Relaxed structures from a DFT study of Bi on As's site at the As core of the 30° Shockley partial in GaAs (F-43m)

They can include metastable forms and reference structures, such as a clean host or a free molecule. Learned potentials proposed many of the starting structures, and made any amorphous part.

The defect in the dipole's cell (As287BiGa288, charge -1, net moment 1 μB), relaxed in r2SCAN:
576
Lattice="21.4436 -19.6645 0.9696 20.3312 19.6645 -0.8532 0 0 16.0337" pbc="T T T"
As 12.492 9.407 -0.363
Ga 28.728 10.222 -0.281
As 17.2 6.134 -0.187
As 24.154 6.122 -0.152
Ga 19.519 6.942 -0.152
Ga 26.46 6.936 -0.203
As 19.491 9.396 -0.163
As 26.429 9.386 -0.206
Ga 14.828 10.215 -0.234
Ga 21.807 10.208 -0.155
As 14.853 12.675 -0.205
Ga 17.265 3.681 -0.123
Ga 24.22 3.671 -0.099
As 21.806 12.663 -0.118
Ga 17.185 13.486 -0.129
Ga 24.117 13.479 -0.143
As 24.142 15.934 -0.069
As 17.244 15.941 -0.042
Ga 19.573 16.776 -0.012
As 12.982 -0.443 0.117
Ga 15.231 0.409 0.056
Ga 26.86 -2.857 0.235
Ga 12.986 -2.912 0.268
As 31.642 -3.584 0.394
Ga 10.744 -6.319 0.483
Ga 31.622 -6.065 0.493
As 10.762 -3.914 0.492
As 8.397 -7.011 0.602
Ga 6.113 -2.903 0.729
Ga 33.998 -2.807 0.862
As 6.112 -0.426 0.943
Ga 3.874 0.438 1.008
As 41.195 -0.425 1.114
Ga 38.914 0.412 1.168
As 4.208 2.887 1.216
As 34.159 -0.366 1.282
Ga 6.565 3.711 1.298
As 6.629 6.165 1.382
Ga 34.489 3.743 1.509
As 34.529 6.183 1.54
Ga 8.982 6.933 1.552
Ga 11.328 10.257 1.615
As 11.425 2.804 1.674
As 32.189 2.994 1.677
As 13.689 6.128 1.715
Ga 29.91 6.994 1.674
As 29.895 9.431 1.699
Ga 13.745 3.668 1.787
As 27.623 6.133 1.792
Ga 16.017 6.944 1.801
As 16 9.401 1.783
As 22.965 9.391 1.845
Ga 18.326 10.213 1.839
Ga 25.275 10.204 1.807
As 25.267 12.654 1.841
As 9.573 -0.623 1.893
As 18.442 2.858 1.904
As 25.383 2.855 1.91
Ga 20.75 3.673 1.916
Ga 27.68 3.678 1.851
As 20.684 6.126 1.86
Ga 22.996 6.938 1.853
As 18.338 12.668 1.877
Ga 20.659 13.486 1.898
As 23.224 -0.419 2.047
As 30.041 -0.408 1.954
Ga 25.522 0.403 2.008
As 20.706 15.941 1.982
Ga 23.022 16.774 1.966
As 16.319 -0.418 2.099
Ga 11.766 0.387 2.066
Ga 18.603 0.409 2.059
As 18.722 -16.789 2.213
Ga 21.034 -15.956 2.183
As 21.047 -3.686 2.188
Ga 16.416 -2.872 2.207
Ga 23.357 -2.87 2.19
As 21.104 -13.501 2.255
Ga 16.499 -12.671 2.314
Ga 23.424 -12.681 2.267
As 16.505 -10.222 2.336
As 23.449 -10.225 2.291
Ga 18.813 -9.406 2.291
Ga 25.773 -9.409 2.336
As 18.793 -6.954 2.272
As 25.767 -6.953 2.306
Ga 14.164 -6.162 2.342
Ga 21.103 -6.138 2.256
As 14.124 -3.708 2.286
As 28.051 -3.678 2.283
Ga 30.371 -2.821 2.32
Ga 28.093 -6.133 2.377
Ga 9.564 -3.012 2.433
Ga 32.167 0.654 2.377
As 30.448 -10.254 2.48
Ga 11.887 -9.463 2.466
As 11.88 -7.03 2.495
As 32.792 -6.932 2.534
Ga 7.241 -6.199 2.623
As 7.254 -3.756 2.685
Ga 35.134 -6.149 2.758
As 35.187 -3.692 2.845
Ga 7.502 0.409 2.83
Ga 37.543 -2.891 2.942
As 2.789 -0.426 3
Ga 0.517 0.422 3.049
As 37.781 -0.438 3.156
Ga 35.501 0.363 3.25
As 7.792 2.837 3.276
As 35.614 2.85 3.463
Ga 10.173 3.594 3.604
As 10.163 6.079 3.585
Ga 33.382 6.986 3.565
As 12.495 9.408 3.646
Ga 31.084 3.847 3.692
As 31.052 6.261 3.683
Ga 12.493 6.932 3.694
Ga 28.74 10.228 3.723
As 14.937 2.853 3.835
As 28.842 2.861 3.842
As 17.194 6.128 3.822
Ga 26.467 6.95 3.802
As 19.492 9.395 3.844
As 26.435 9.4 3.801
Ga 14.827 10.221 3.775
As 14.846 12.684 3.806
As 21.92 2.855 3.932
Ga 17.256 3.673 3.887
Ga 24.221 3.672 3.908
As 24.162 6.126 3.855
Ga 19.514 6.94 3.856
Ga 21.81 10.212 3.853
As 21.819 12.668 3.888
Ga 17.179 13.488 3.884
Ga 24.134 13.49 3.863
As 24.179 15.946 3.936
Ga 22.065 0.404 4.042
Ga 28.914 0.381 3.979
As 17.233 15.943 3.978
Ga 19.562 16.775 4.002
As 12.813 -0.441 4.135
As 19.774 -0.416 4.064
As 26.63 -0.421 4.055
Ga 15.105 0.406 4.066
As 22.175 -16.781 4.181
Ga 17.575 -15.965 4.236
Ga 24.507 -15.951 4.197
As 17.579 -3.69 4.213
As 24.532 -3.69 4.218
Ga 19.879 -2.868 4.181
As 17.64 -13.507 4.301
As 24.581 -13.494 4.275
Ga 19.95 -12.684 4.268
Ga 26.913 -12.676 4.346
As 19.967 -10.228 4.293
Ga 22.283 -9.41 4.292
As 15.33 -6.963 4.338
As 22.268 -6.956 4.27
Ga 17.632 -6.141 4.277
Ga 24.586 -6.143 4.295
Ga 12.951 -2.892 4.282
Ga 26.849 -2.865 4.252
As 13.054 -10.246 4.445
As 26.948 -10.216 4.356
Ga 15.351 -9.41 4.35
As 29.297 -6.933 4.407
As 31.657 -3.583 4.399
Ga 29.285 -9.407 4.459
Ga 10.694 -6.169 4.481
Ga 31.628 -6.066 4.499
As 10.664 -3.713 4.486
As 8.393 -6.992 4.611
Ga 6.167 -2.894 4.738
Ga 34.036 -2.846 4.856
As 6.361 -0.43 4.856
Ga 32.251 0.649 4.86
Ga 4.057 0.417 4.952
As 41.141 -0.425 5.148
Ga 38.856 0.413 5.213
As 4.243 2.875 5.212
As 34.371 -0.434 5.278
Ga 6.601 3.671 5.283
As 6.645 6.137 5.374
Ga 34.51 3.747 5.486
As 34.539 6.184 5.544
As 32.226 2.973 5.639
Ga 8.988 6.927 5.557
Ga 11.327 10.255 5.623
As 11.398 2.799 5.685
As 13.683 6.12 5.727
Ga 29.905 7.009 5.713
As 29.892 9.445 5.719
Ga 13.726 3.655 5.802
Ga 27.672 3.685 5.828
As 27.62 6.141 5.8
Ga 16.012 6.939 5.809
As 16 9.398 5.789
Ga 18.327 10.21 5.845
Ga 25.274 10.204 5.817
As 30.241 -0.352 5.948
As 18.44 2.858 5.911
As 25.378 2.857 5.918
Ga 20.749 3.672 5.924
As 20.684 6.125 5.867
Ga 22.996 6.938 5.858
As 22.964 9.39 5.852
As 18.345 12.666 5.881
As 25.265 12.653 5.855
Ga 20.666 13.489 5.901
Ga 18.594 0.407 6.042
Ga 25.487 0.404 6.045
As 20.721 15.944 5.981
Ga 23.04 16.783 5.962
As 16.306 -0.419 6.064
As 23.201 -0.422 6.072
Ga 11.6 0.371 6.117
As 18.712 -16.788 6.226
Ga 21.029 -15.956 6.196
As 21.042 -3.687 6.2
Ga 16.406 -2.871 6.204
Ga 23.352 -2.871 6.201
As 21.101 -13.5 6.266
Ga 16.505 -12.667 6.319
Ga 23.421 -12.677 6.278
As 16.507 -10.219 6.346
As 23.45 -10.22 6.3
Ga 18.814 -9.405 6.301
Ga 25.776 -9.403 6.347
As 18.791 -6.953 6.284
As 25.775 -6.945 6.315
Ga 14.161 -6.155 6.343
Ga 21.101 -6.139 6.267
As 14.116 -3.704 6.283
As 28.075 -3.659 6.287
Ga 30.4 -2.784 6.318
Ga 11.881 -9.441 6.449
As 11.868 -7.004 6.449
Ga 28.104 -6.12 6.383
As 30.45 -10.259 6.488
As 32.788 -6.933 6.544
Ga 7.237 -6.194 6.641
Ga 9.538 -2.968 6.564
As 7.241 -3.758 6.722
Ga 35.128 -6.148 6.777
As 35.172 -3.69 6.88
As 2.867 -0.416 6.938
Ga 37.523 -2.88 6.961
As 9.582 -0.602 7.041
Ga 0.581 0.419 7.009
Ga 7.41 0.405 6.951
As 37.692 -0.421 7.207
Ga 35.402 0.442 7.337
As 7.765 2.84 7.301
As 35.597 2.898 7.484
Ga 10.154 3.586 7.617
As 10.158 6.074 7.598
Ga 33.376 6.983 7.566
Ga 31.085 3.727 7.676
As 31.072 6.178 7.678
Ga 12.488 6.931 7.702
As 12.494 9.407 7.653
Ga 28.727 10.237 7.734
As 14.943 2.847 7.841
As 28.813 2.884 7.84
As 17.196 6.131 7.829
Ga 26.46 6.941 7.813
As 26.431 9.393 7.811
Ga 14.829 10.215 7.781
As 14.854 12.675 7.811
Ga 29 0.441 7.912
As 21.917 2.853 7.941
Ga 17.254 3.677 7.892
Ga 24.22 3.673 7.917
As 24.155 6.125 7.865
Ga 19.515 6.942 7.864
As 19.491 9.396 7.853
Ga 21.808 10.211 7.861
As 21.812 12.666 7.898
Ga 17.186 13.487 7.886
Ga 24.125 13.489 7.873
As 24.158 15.943 7.95
As 26.701 -0.409 8.032
As 17.248 15.942 7.973
Ga 19.579 16.776 8.001
As 12.901 -0.436 8.104
As 19.74 -0.416 8.072
Ga 15.163 0.398 8.06
Ga 22.035 0.401 8.057
As 22.192 -16.784 8.18
Ga 17.574 -15.959 8.25
Ga 24.524 -15.958 8.194
As 17.565 -3.687 8.22
As 24.541 -3.682 8.224
Ga 19.867 -2.868 8.189
As 17.638 -13.502 8.311
As 24.588 -13.5 8.274
Ga 19.948 -12.681 8.278
Ga 26.925 -12.696 8.341
As 19.969 -10.225 8.301
Ga 22.285 -9.407 8.3
As 15.318 -6.962 8.344
As 22.273 -6.952 8.277
Ga 17.622 -6.139 8.285
Ga 24.591 -6.135 8.301
Ga 12.954 -2.892 8.289
Ga 26.861 -2.857 8.252
As 13.038 -10.237 8.442
As 26.951 -10.229 8.359
Ga 15.341 -9.412 8.358
As 29.294 -6.935 8.416
As 31.641 -3.585 8.41
Ga 29.284 -9.409 8.464
Ga 10.729 -6.258 8.489
Ga 31.622 -6.066 8.51
As 10.72 -3.849 8.493
As 8.397 -6.995 8.621
Ga 6.128 -2.871 8.755
Ga 33.997 -2.808 8.879
As 6.212 -0.406 8.934
Ga 3.955 0.426 8.991
As 41.202 -0.425 9.118
Ga 38.919 0.412 9.179
As 4.225 2.88 9.23
As 34.157 -0.367 9.299
Ga 6.59 3.676 9.298
As 6.64 6.141 9.389
Ga 34.488 3.744 9.525
As 34.528 6.184 9.554
Ga 8.984 6.931 9.564
Ga 11.328 10.257 9.63
As 11.419 2.8 9.69
As 32.188 2.994 9.693
As 13.688 6.126 9.732
Ga 29.91 6.995 9.689
As 29.894 9.432 9.711
Ga 13.734 3.665 9.804
As 27.623 6.133 9.807
Ga 16.015 6.943 9.818
As 16 9.401 9.799
Ga 25.273 10.204 9.824
As 18.437 2.857 9.918
As 25.383 2.855 9.925
Ga 20.746 3.671 9.932
Ga 27.68 3.678 9.866
As 20.682 6.124 9.876
Ga 22.994 6.937 9.869
As 22.963 9.39 9.861
Ga 18.326 10.213 9.854
As 18.339 12.669 9.892
As 25.265 12.654 9.86
Ga 20.659 13.488 9.912
As 9.514 -0.611 9.992
As 30.041 -0.409 9.971
Ga 25.522 0.403 10.024
As 20.708 15.943 9.997
Ga 23.025 16.776 9.977
As 16.296 -0.418 10.096
As 23.223 -0.419 10.062
Ga 11.7 0.37 10.079
Ga 18.585 0.407 10.067
As 18.725 -16.789 10.228
Ga 21.037 -15.958 10.195
As 21.045 -3.685 10.203
Ga 16.405 -2.871 10.221
Ga 23.356 -2.869 10.206
As 21.105 -13.502 10.27
Ga 16.499 -12.67 10.33
Ga 23.425 -12.682 10.28
As 23.449 -10.225 10.306
Ga 18.812 -9.405 10.307
Ga 25.773 -9.409 10.347
As 18.791 -6.953 10.287
As 25.767 -6.953 10.321
Ga 21.102 -6.138 10.272
As 14.112 -3.702 10.297
As 28.052 -3.678 10.299
Ga 30.372 -2.821 10.336
As 16.504 -10.221 10.35
Ga 14.159 -6.155 10.357
Ga 28.093 -6.134 10.393
Ga 32.167 0.654 10.395
As 30.449 -10.256 10.496
Ga 11.884 -9.455 10.471
As 11.874 -7.021 10.486
As 32.792 -6.932 10.55
Ga 9.547 -2.972 10.475
Ga 7.236 -6.193 10.645
As 7.248 -3.754 10.713
Ga 35.134 -6.149 10.773
As 35.188 -3.692 10.861
Ga 7.52 0.404 10.929
Ga 37.544 -2.891 10.956
As 2.806 -0.422 10.977
Ga 0.531 0.421 11.045
As 37.783 -0.438 11.168
Ga 35.502 0.363 11.264
As 7.786 2.845 11.312
As 35.615 2.851 11.479
Ga 10.168 3.599 11.61
As 10.164 6.084 11.604
Ga 33.381 6.987 11.578
Ga 31.083 3.847 11.707
As 31.051 6.261 11.697
Ga 12.494 6.937 11.708
As 12.495 9.412 11.662
Ga 28.738 10.217 11.737
As 14.938 2.852 11.85
As 17.194 6.128 11.838
Ga 26.465 6.945 11.818
As 26.432 9.393 11.817
Ga 14.828 10.223 11.79
As 14.847 12.685 11.822
As 21.918 2.853 11.947
As 28.841 2.861 11.858
Ga 17.256 3.672 11.902
Ga 24.22 3.669 11.924
As 24.159 6.122 11.871
Ga 19.514 6.939 11.872
As 19.49 9.394 11.861
Ga 21.807 10.209 11.869
As 21.812 12.665 11.905
Ga 17.18 13.49 11.899
Ga 24.125 13.485 11.879
Ga 28.913 0.381 11.995
As 17.233 15.945 11.994
As 24.165 15.943 11.958
Ga 19.561 16.777 12.016
As 12.82 -0.446 12.139
As 19.769 -0.417 12.071
As 26.629 -0.422 12.071
Ga 15.112 0.402 12.077
Ga 22.061 0.402 12.054
As 22.177 -16.782 12.192
Ga 24.508 -15.951 12.201
As 17.578 -3.69 12.224
As 24.532 -3.691 12.234
Ga 19.878 -2.869 12.195
Ga 17.575 -15.965 12.25
As 17.64 -13.507 12.316
As 24.582 -13.495 12.286
Ga 19.95 -12.684 12.282
Ga 26.914 -12.675 12.343
As 19.967 -10.228 12.308
Ga 22.283 -9.41 12.306
As 15.329 -6.964 12.349
As 22.267 -6.956 12.285
Ga 17.631 -6.141 12.292
Ga 24.586 -6.143 12.31
Ga 12.954 -2.899 12.308
Ga 26.849 -2.865 12.268
As 26.948 -10.215 12.365
Ga 15.35 -9.412 12.365
As 29.298 -6.932 12.423
As 31.658 -3.583 12.415
As 13.052 -10.245 12.452
Ga 29.285 -9.406 12.473
Ga 10.701 -6.206 12.49
Ga 31.628 -6.066 12.515
As 10.677 -3.76 12.486
As 8.391 -7.007 12.625
Ga 6.151 -2.904 12.76
Ga 34.037 -2.846 12.872
As 6.276 -0.426 12.892
Ga 32.252 0.65 12.877
Ga 3.991 0.424 12.968
As 41.148 -0.423 13.151
Ga 38.861 0.413 13.223
As 4.226 2.881 13.228
As 34.373 -0.433 13.294
Ga 6.573 3.712 13.278
As 6.635 6.166 13.385
Ga 34.51 3.748 13.502
As 34.537 6.187 13.56
Ga 8.985 6.932 13.57
Ga 11.327 10.257 13.639
As 11.424 2.842 13.703
As 32.227 2.974 13.656
As 13.693 6.141 13.744
Ga 29.905 7.003 13.729
As 29.893 9.437 13.735
Ga 13.751 3.685 13.817
Ga 27.671 3.683 13.845
As 27.618 6.137 13.817
Ga 16.021 6.95 13.827
As 16.003 9.406 13.805
Ga 25.264 10.183 13.833
As 18.442 2.856 13.926
As 25.376 2.855 13.935
Ga 20.75 3.669 13.94
As 20.681 6.121 13.883
Ga 22.992 6.93 13.875
As 22.955 9.379 13.869
Ga 18.329 10.213 13.862
As 25.242 12.627 13.871
As 18.343 12.668 13.898
Ga 20.662 13.488 13.918
As 30.241 -0.351 13.965
As 20.71 15.943 14
Ga 23.024 16.783 13.98
As 16.322 -0.422 14.075
As 23.198 -0.423 14.085
Ga 18.606 0.406 14.056
Ga 25.485 0.402 14.061
As 18.711 -16.788 14.241
Ga 21.028 -15.956 14.208
As 21.042 -3.687 14.215
Ga 16.419 -2.874 14.222
Ga 23.352 -2.872 14.217
Ga 11.799 0.452 14.167
As 21.101 -13.5 14.28
Ga 16.505 -12.668 14.335
Ga 23.422 -12.677 14.29
As 23.45 -10.22 14.315
Ga 18.814 -9.406 14.317
As 18.791 -6.954 14.299
As 25.775 -6.945 14.33
Ga 21.101 -6.139 14.283
As 14.131 -3.716 14.295
As 28.075 -3.658 14.304
Ga 30.4 -2.784 14.335
As 16.506 -10.22 14.361
Ga 25.776 -9.403 14.36
Ga 14.166 -6.168 14.359
Ga 28.104 -6.12 14.399
As 30.45 -10.255 14.505
Ga 11.885 -9.459 14.465
As 11.877 -7.026 14.464
As 32.789 -6.931 14.561
Ga 9.542 -3.193 14.583
Ga 7.213 -6.247 14.654
As 7.208 -3.817 14.735
Ga 35.129 -6.147 14.793
As 35.172 -3.689 14.897
Ga 37.523 -2.879 14.977
As 2.833 -0.414 14.967
Ga 0.554 0.42 15.031
Ga 7.11 0.539 15.001
Bi 9.487 -0.581 15.113
As 37.698 -0.419 15.221
As 7.714 2.909 15.319
Ga 35.405 0.442 15.353
As 35.597 2.899 15.5
Ga 10.152 3.585 15.637
As 10.15 6.074 15.615
Ga 33.377 6.981 15.585
Ga 31.085 3.727 15.694
As 31.071 6.177 15.697
Ga 12.486 6.931 15.72
Ga 28.999 0.44 15.929
As 14.956 2.853 15.858
As 28.813 2.884 15.857
As 26.7 -0.41 16.048
As 21.918 2.852 15.958
As 19.745 -0.417 16.091
Ga 22.039 0.4 16.074
As 22.181 -16.782 16.198
Ga 24.511 -15.951 16.21
As 17.571 -3.69 16.238
As 24.541 -3.683 16.24
Ga 19.873 -2.869 16.207
Ga 17.575 -15.959 16.266
As 17.638 -13.502 16.328
As 24.583 -13.495 16.292
Ga 19.949 -12.682 16.294
As 19.97 -10.226 16.317
Ga 22.285 -9.408 16.316
As 22.273 -6.953 16.294
Ga 17.625 -6.143 16.302
Ga 24.592 -6.137 16.318
Ga 26.916 -12.684 16.359
As 26.948 -10.221 16.377
Ga 15.343 -9.417 16.376
As 15.322 -6.967 16.363
As 29.294 -6.933 16.433
As 13.039 -10.24 16.465
Ga 29.283 -9.406 16.482
